* amorphous multicomponent oxide with In, Ga and Zn cations in a mole ratio of 1:4:1, Ga atom (neighbours O at 1.82, 1.83, 1.85 and 1.88 Å; nearest metal Zn at 2.76 Å; 3.68 Å from the defect) at interstitial H (charge +1; as a hydroxyl; nearest metals Ga at 2.4 Å, Ga at 2.4 Å, Zn at 2.4 Å, Ga at 2.8 Å and Zn at 3.1 Å): LAK ΔSCF on r2SCAN geometries (remark: not checked against measurements; a learned potential made the glass; without the cell's charged background, about 0.2 eV higher per unit of positive charge) EB(Ga 2p) − ⟨EB(Ga 2p, defect-free film)⟩ 0.24 eV
* beta-Ga2O3 [C2/m], C on O's site next to interstitial Ga, charge +3, at a 3-fold site of O, C1 symmetry: HSE06 at r2SCAN's lattice bond length r(C–O) in the defect centre 1.526 Å
* the gas-phase dissociative ionization e⁻ + 1,2,4,5-C6H2F4 → C6H2F3 (SMILES Fc1[c]cc(F)c(F)c1) + F⁺ + 2 e⁻, parent molecule: 1,2,4,5-tetrafluorobenzene: CCSD(T)//ωB97X-D3(BJ) thermodynamic threshold energy at 0 K 22.63 eV
* reactant complex of the gas-phase oxidative addition Rh(acac) + H2S → RhH(acac)(SH), triplet; acac: acetylacetonate: ωB97X-D3(BJ) S-H internuclear distance for the bond broken in going from reactants to products 1.35 Å, Mayer bond index of the S-H bond that the reaction cleaves 0.95, Rh-S bond distance (bond that forms during the reaction) 2.32 Å, Rh-S MBO (bond formed on reaction) 0.68, Rh-H bond distance (bond that forms during the reaction) 2.89 Å, Rh-H MBO (bond formed on reaction) 0.00
* bare Ni(111) surface, ordered monolayer of the carboxylic acid C5H10O2 (R-COOH → RCOO* + ½ H2, R = butyl), 4.81 molecules/nm², 1 per cell: rev-vdW-DF2 N_gauche in the tails 0 per cell, mean number of adsorbate–substrate bonds 2 per molecule, average O–Ni bond length (molecule–surface) 1.94 Å
* an extra Y atom in amorphous sp²-bonded BN, charge +1, mean over cells: DD-PBE0 on r2SCAN geometries (remark: not checked against measurements; the glass is a bond-switching model; may be too low, as a lower state was found; a lower path may be missing; the glass settles at the lowest site, which raises the barrier) ΔE‡ for 10 Å migration from the lowest-energy site 4.03 eV
* HfSiO4 [I41/amd], Ti on Hf's site, net spin 0 μB at charge 0 and 1 μB at charge -1: HSE06 (0/−) acceptor level above the valence band 3.78 eV, (0/−) acceptor level below the conduction band 3.46 eV
* GeSe in non-crystalline form, reaction Ge-Ge + HF → Ge-F + H-Ge of one molecule with one Ge-Ge bond, one selected 2.62 Å bond with a low TS, the attacked Ge bonded to 2 Se and 2 Ge, the leaving Ge bonded to 1 Se and 2 Ge at 81° and 101° to the bond: PBE0-D3(BJ) on r2SCAN+rVV10 geometries (remark: the same calculation in r2SCAN+rVV10 missed its lab check on reaction energies; a learned potential made the glass; other bonds change too) net reaction energy E_rxn (reference: molecule in vacuum and empty glass matrix, negative values favorable) 0.97 eV
* an O vacancy with added H near the interface of HfO2/SiO2 on Si(001) (model 2), 1.0 Å into the amorphous SiO2 from interface 1, the upper (001) face of Si against SiO2: HSE06 (remark: one site in one model; this method missed its lab check) E(+1/0) − EV, with EV of Si 0.44 eV
* 4H-SiC, complex of a F interstitial defect and antisite Si on the C sublattice, quasi-cubic (k) C site, total magnetic moment 1 μB for q = +2 and 0 μB for q = +1, metastable configuration for q = +2: DD-r2SCAN (remark: one charge is never the lowest (negative U); such values missed their lab check) full width at half maximum of the emission band at 0 K for electron capture at charge +2 0.37 eV
* slab of hexagonal wurtzite Al0.67Sc0.33N(0001) in contact on both sides with the (0001) surface of short-circuited ruthenium electrodes, 8 cation planes thick, ordered alloy with zigzag chains of the rarer cation, hcp Ru strained to fit the film, abrupt single-domain model, with 1/3 N removed for each outermost cation at its top interface, polarized away from the top interface: r2SCAN+rVV10 (remark: not checked against measurements) out-of-plane polarization at the film center normalized to the bulk value 103 %
* amorphous Nb2O5, reaction Nb-O + NH3 → Nb-NH2 + H-O of one molecule with one Nb-O bond, at one 2.01 Å bond picked as typical, with the attacked Nb bonded to 5 O, and the leaving O to 3 Nb at angles of 105° and 124° to the bond: r2SCAN+rVV10 (remark: a learned potential made the glass; other bonds change too) zero-point energy correction to the pre-reaction complex energy (relative to the free gas and the empty glass) 0.17 eV, zero-point contribution to the energy of reaction (referenced to the isolated molecule and pristine glass) 0.14 eV
* Si3H8* dissociation into SiH3SiHSiH3* and H* on the Si-terminated (112) surface of tetragonal MoSi2 with 5.6 preadsorbed I atoms per nm², supercell area of 1.24 nm²: harmonic transition-state theory on RPBE//rev-vdW-DF2 (remark: the barrier may be far too high, as the path may not begin at the reactant's lowest pose; the surface itself rearranges; the layer rearranges into a higher form than its reference, and a lower one may exist; the search may have missed a lower arrangement of the layer) log10 γ (reaction probability per gas-phase collision with the surface, no blocking by the layer, 300 °C) -28.3
* Ti-N bond-breaking reaction in wet etching of an oxidized titanium nitride surface (modeled as the cluster TiF3-NH2) by aqueous OH⁻, with 3 extra water molecules treated explicitly, 1 mol L⁻¹ etchant, via hydrolysis: ωB97M-V/C-PCM//B3LYP-D4 (remark: this method missed its lab check; includes the metal's uptake of water; the metal may hold too few waters) ΔG of the reactant complex vs. separated reactants (25 °C) -162.4 kJ/mol, ΔGTS relative to the free reactants for Ti–N bond scission at 25 °C -139.8 kJ/mol, free energy of the product complex with respect to the isolated reactants at 25 °C -152.7 kJ/mol
* unsupported 6-cation-layer HfO2 (001) slab cleaved from the antipolar Pbca phase, indexing cell: 10.0 × 5.2 × 5.0 Å, surfaces: bare, defects per 52 Å² cell: 2 Al_Hf and 1 V_O, dopant position: outermost cation layer: r2SCAN+rVV10 (remark: not checked against measurements; the k-mesh can miss a band edge) ionisation energy I for the face near the dopant sites 6.21 eV, ionization potential on the side away from the dopants 7.09 eV, electron affinity χ on the dopant side 2.33 eV, E_vac − E_CBM at the far surface 3.21 eV, theoretical energy band gap (counting any surface states) 3.9 eV
* amorphous multicomponent oxide with In, Ga and Zn cations in a mole ratio of 5:1:3, Zn atom (bonded to 4 O; to 5 O without the defect; 2.27 Å from the defect) at an O vacancy (charge +2; the missing O was bonded to 1 In and 3 Zn; nearest metals Zn at 2.2 Å, In at 2.2 Å, Zn at 2.3 Å, Zn at 2.3 Å and In at 2.8 Å): LAK on r2SCAN geometries (remark: such values missed their lab check; a learned potential made the glass) C_Q(⁶⁷Zn) 12.7 MHz
* (11-20) surface of α-AlF3, reaction Al* + 3 F* + 3 HBr(g) → Al vacancy + AlBr3(g) + 3 HF(g) at a top Al atom (originally bonded to 5 F), 1.39 nm² supercell: ωB97M-V//r2SCAN+rVV10 (remark: r2SCAN+rVV10 missed its lab check on which materials etch) net reaction energy per atom removed 4.71 eV
* Au(111) slab, initially bare, with Cl surface coverage of 20.6 atoms per square nanometre, removal of one surface atom as AuCl3(g), 0.87 nm² supercell: r2SCAN+rVV10 (remark: not checked against measurements; a lower structure may exist; a rebuilt layer, which a real surface needn't reach; an upper bound) removal energy at the easiest site found, with any ligands taken from the surface 1.93 eV
* TaN [P-6m2], dissolved Be, rich limits set by the pure elements or spontaneous vacancies, ignoring other compounds: r²SCAN (remark: not checked against measurements) activation energy for interstitial diffusion at equilibrium under Ta-rich conditions, referenced to the most stable site 4.45 eV, activation energy for interstitial diffusion at equilibrium under N-rich conditions, referenced to the most stable site 6.67 eV
* Si(100)-(2×1):H with one H per dimer atom, etch step (*Si)2(*SiH)Si(NH2) + HCl(g) → (*Si)2SiCl(NH2) + *SiH2 (HCl breaking the Si-Si dimer bond), cell area 1.18 nm²: transition-state theory on r2SCAN+rVV10 (remark: this method missed its lab check on barriers; a higher saddle may lie on the way) log₁₀ of the barrier-crossing rate (s⁻¹ per free site) from the gas phase at 25 °C and 1 Torr -9.6, log₁₀ of the barrier-crossing rate (s⁻¹ per free site) from the gas phase at 250 °C and 1 Torr -4.4, log₁₀ of the barrier-crossing rate (s⁻¹ per free site) from the gas phase at 600 °C and 1 Torr -1.5
* h-BN, complex of a B-site vacancy and antisite N on the B sublattice, at the measured lattice, charge -2, spin 1/2, about C1 symmetry, nucleus: N with 3 B at 1.43 to 1.46 Å, 2.85 Å from the atom with the most spin: HSE06 local p-channel spin population (PAW-sphere projection) 0.020 electrons
* CHCHCHCHCHO* dissociation to CHCHCHCHCO* + H* at the (111) surface of platinum: r2SCAN+rVV10//rev-vdW-DF2 (remark: the same calculation in rev-vdW-DF2 missed its lab check) transition-state energy relative to the adsorbed reactant 0.40 eV
* Ge, complex of a lattice vacancy and N on a lattice site, at the measured lattice, charge 0, spin 1/2, about Cs symmetry, nucleus: Ge with 4 Ge at 2.45 to 2.47 Å, 2.47 Å from the atom with the most spin, mean of 2 alike: HSE06 (remark: probably depends on the cell's size; sensitive to the k-mesh; rough, as it's sensitive to the k-mesh; the isotropic part lacks core polarization) isotropic hyperfine coupling A_iso of the ⁷³Ge nucleus -5.84 MHz, uniaxial part (A∥ − A_iso)/2 of the Ge-73 hyperfine tensor -2.42 MHz
* ZrSiO4 [I41/amd], O-site vacancy, charge +1, spin 1/2, about Cs symmetry, nucleus: Zr with 7 O at 2.03 to 2.27 Å, 3.78 Å from the atom with the most spin: DD-PBE0 on HSE06 geometries (remark: this charge is never the stable one; the isotropic part is numerically unsure by about 3 MHz; the isotropic part lacks core polarization) ⁹¹Zr isotropic hyperfine coupling constant -9.52 MHz
* 4H-SiC (space group P6₃mc) in which V replaces 6.25% of the Si atoms (3.0×10²¹ cm⁻³), periodic array of neutral dopants, site beside 4 C (quasi-cubic), at the undoped r2SCAN lattice, no spin-orbit coupling: r²SCAN (remark: not checked against measurements) EV(doped) − EV(undoped) with the host cores aligned -0.142 eV, unfolded spectral weight of the valence band maximum 83 %, VBM weight on V 1.1 %, VBM exchange splitting ΔEex (minority − majority) 0.003 eV, CBM energy of the doped crystal relative to the pristine CBM, after alignment at the host cores -0.044 eV, unfolded weight at the conduction band edge Ec 80 %
* monoclinic HfO2, complex of Sc incorporated on the Hf sublattice and N incorporated on the O sublattice, charge -1, spin 1/2, on the O site with 4 Hf at a mean 2.20 Å, about C1 symmetry, nucleus: Hf with 6 O at 2.08 to 2.24 Å and 1 N at 2.19 Å, 2.19 Å from the atom with the most spin: DD-PBE0 on HSE06 geometries (remark: this charge is never the stable one; the isotropic part lacks core polarization) isotropic component of the ¹⁷⁷Hf hyperfine tensor -18.3 MHz, dipolar ¹⁷⁷Hf hyperfine coupling constant T (A∥ = a_iso + 2T) -0.84 MHz
* interstitial O near the interface of SiO2 on Si0.75Ge0.25(110) strained to Si, 3.3 Å into the amorphous SiO2 from interface 1, bonded to 2 Si at charge 0, bonded to 2 Si at charge -2, Fermi level at the VBM of Si0.75Ge0.25, against O2 molecules: r²SCAN (remark: one site in one model; not checked against measurements) formation energy, charge state 0 -2.49 eV
* dangling-bond center Ga2Al≡N• with added F near the interface of Al2O3-capped Al0.25Ga0.75N(0001), interface 2 (Al2O3 on N-polar Al0.25Ga0.75N(000-1)), 1.3 Å into the Al0.25Ga0.75N: HSE06 (remark: one site in one model; the site was built around H, so may be tight; a lower structure may be missing; not checked against measurements) binding energy of F relative to a free F atom (positive if bound), charge state 0 before and after binding 2.36 eV, binding energy (BE) relative to gas-phase atomic F (EF − E_VBM = 0 in Al0.25Ga0.75N, positive means bound) 2.36 eV
* amorphous multicomponent oxide with In, Ga and Zn cations in a mole ratio of 1:3:2, Ga atom (bonded to 4 O; 3.25 Å from the defect) (the 2nd highest in shift of 3 such) at interstitial H (charge -1; as a hydroxyl; nearest metals Ga at 2.4 Å, Zn at 2.4 Å, In at 2.7 Å, Ga at 3.0 Å and Ga at 3.0 Å): r²SCAN (remark: not checked against measurements; a learned potential made the glass; metals trap two of the electrons, and in HSE06 such forms are almost never as stable as charge +1; without the cell's charged background, about 0.2 eV higher per unit of positive charge; with the core hole its sign may differ) initial-state Ga 1s core-level binding energy shift relative to the Ga average in the defect-free film -0.05 eV, initial-state Ga 1s core-level binding energy shift relative to the same atom in the defect-free structure -0.02 eV
* amorphous multicomponent oxide with In, Ga and Zn cations in a mole ratio of 1:3:6, Ga atom (bonded to 4 O at 1.80 to 1.88 Å), quenched structure 8, no defects: r2SCAN with semicore states (remark: such values missed their lab check; a learned potential made the glass) quadrupole interaction constant C_Q of the ⁷¹Ga nucleus -17.2 MHz
* monoclinic HfO2(010) between TiN(001) electrodes, interstitial C (2.1 Å into the monoclinic HfO2(010) from the electrode's outer plane; nearest its centre are C at 0.0 Å, Ti at 1.9 Å and Hf at 2.1 Å) in a stack: PBEsol on r2SCAN geometries (remark: atoms' shifts narrowly missed their lab check; one small model of the interface; the stack has a lower, rebuilt form; includes a wider rearrangement of the stack; atoms move off their sites) initial-state O 1s BE shift due to the defect for the atom with the higher of 2 distinct values 2.8 Å from its center 0.16 eV, defect-induced initial-state N 1s CLS of a single atom at 2.8 Å from the centre of the defect -0.21 eV, defect-induced initial-state N 1s CLS of a single atom at 2.9 Å from the centre of the defect 0.12 eV, defect-induced initial-state N 1s CLS of a single atom at 3.0 Å from the centre of the defect -0.18 eV, initial-state ΔBE(O 1s) due to the defect (avg. of 2 atoms, 3.1 Å from defect center) -0.41 eV, defect-induced initial-state N 1s CLS of a single atom at 3.1 Å from the centre of the defect -0.49 eV
* single Ar atom interacting with a perfect free-standing monolayer of 1H-WSe2, at the top of the permeation barrier: r2SCAN+rVV10 (remark: bonds of the sheet break open; new bonds form within the sheet) guest harmonic frequency ω (highest mode, sheet held rigid) 389 cm-1, ω_harm of the guest (2nd highest mode, fixed sheet) 198 cm-1, real wavenumber along the path with the sheet held still 134 cm-1